DFT results

According to r2SCAN, the (100) surface of KAuS in Ccc2 has an ionization energy of 2.86 eV. At the r2SCAN level, lead tellurate (PbTeO$_{4}$) in P2$_{1}$/c, No. 14 shows a density of 7.59 g/cm³, an energy above competing phases of 46 meV/atom and a cohesive energy of 3.89 eV/atom. At the Boltzmann equation in r2SCAN+U level, MnNiCd$_{2}$O$_{4}$ in P2/c, No. 13 (temperature: 300) shows a mean width of the phonons, as a share of their frequency, in r2SCAN+U at 300 K of 4.2 %. At the r2SCAN level, orthorhombic zinc silicon nitride in Pna2$_{1}$, No. 33 shows a volume of 10.3 Å³ per atom. According to r2SCAN, Cu$_{2}$NaO$_{3}$ in Pmmn, No. 59 has a density of 4.60 g/cm³, an energy above competing phases of 62 meV/atom, a cohesive energy of 3.86 eV/atom and a states at Fermi level of 0.28 per eV per atom. At the r2SCAN level, the (11$\bar{2}$4) surface of manganese selenide (MnSe) in P6$_{3}$/mmc, No. 194 (remark: perhaps lowered by a distortion) shows a surface energy of 0.68 J/m². At the r2SCAN level, AlTi4Si2N8 in P63mc shows a formation energy of -1.60 eV per atom. According to r2SCAN+rVV10, MgSi$_{4}$C$_{4}$ in P$\bar{3}$m1, No. 164 has a volume of 10.8 Å³ per atom. According to r2SCAN, phosphorus oxynitride (PON) in I4$_{1}$/a, No. 88 has a density of 2.08 g/cm³, an energy above competing phases of 25 meV/atom and a cohesive energy of 4.93 eV/atom. At the r2SCAN level, SrC$_{3}$Br in P2$_{1}$/m, No. 11 shows a volume of 15.8 Å³ per atom. At the r2SCAN+rVV10 level, the (110) surface of Cu$_{4}$MgLi$_{7}$Ge$_{3}$Si in P$\bar{4}$2m, No. 111 shows a surface energy of 1.12 J/m². According to r2SCAN, ZrSc$_{2}$N$_{2}$Se in P$\bar{3}$m1, No. 164 has a formation energy of -1.92 eV per atom. According to r2SCAN, Bi$_{2}$O$_{9}$Se$_{2}$ in C2/m, No. 12 has a formation energy of -0.96 eV per atom. According to HSE06, triclinic strontium cadmium tin oxide SrCdSn2O6 in P-1, no. 2 has a formation energy of -1.84 eV per atom. At the PBEsol level, the (11$\bar{2}$0) surface of AgLi$_{2}$ in P6/mmm, No. 191 shows a work function of 3.40 eV. According to ensemble Monte Carlo (on r2SCAN's valleys corrected by HSE06), Zn$_{4}$SeS$_{3}$ in I$\bar{4}$2m, No. 121 has a mean velocity of electrons over their first 50 nm at 100 kV/cm of 2.36 10⁷ cm/s and a drift velocity of electrons at 100 kV/cm of 1.39 10⁷ cm/s. At the r2SCAN+U level, Cu$_{3}$CsO$_{2}$ in P$\bar{3}$m1, No. 164 (temperature: 300) shows a lattice thermal conductivity along c at 300 K by the Boltzmann equation in r2SCAN+U of 0.48 W/(m K). According to strained cells' stresses (r2SCAN+rVV10), ScSiTe$_{3}$ in R$\bar{3}$, No. 148 (temperature: 600, bands: hse06, carriers: electrons, doping: 19) has a longitudinal modulus, as AMSET was given it of 50 GPa. According to phonons alone in r2SCAN, at 300 K, Be$_{4}$CuSc in Cmmm, No. 65 has a mean free path of electrons at 300 K in r2SCAN of 10.4 nm. According to HSE06, Hf$_{3}$YN$_{5}$ in Cmcm, No. 63 (temperature: 300) has a lattice thermal conductivity along c at 300 K by the Boltzmann equation in HSE06 of 7.83 W/(m K). At the r2SCAN level, Tc$_{2}$ScSiC in Cmcm, No. 63 shows an energy above competing phases of 46 meV/atom and a states at Fermi level of 0.58 per eV per atom. According to r2SCAN+rVV10, PdS2 in R-3m has a formation energy of -0.23 eV per atom. In the lab, PdS2 (Pbca) shows a formation enthalpy of -81.2 kJ/mol (298 K). At the r2SCAN level, MgLi$_{2}$B$_{3}$ in P6$_{3}$/mmc, No. 194 shows a ratio of the second-greatest to the greatest of the three principal plasma energies of 0.30, a share of sunlight that a flat surface absorbs of 48 %, a transmittance of daylight through a film 10 nm thick of 77 %, a plasmonic quality −ε1/ε2 at 633 nm of 5.13, a reflectance at 633 nm of 38 % and a contrast of the reflectance between polarisations at 633 nm of 89 points. At the Meep, on r2SCAN+rVV10 level, Li2BeSnTe4 in I-4 (gap: own, wavelength: 248, period: 100, width: 30, height: 150) shows a wire-grid extinction ratio at 248 nm of 43.7 dB and a wire-grid transmittance at 248 nm of 42 %.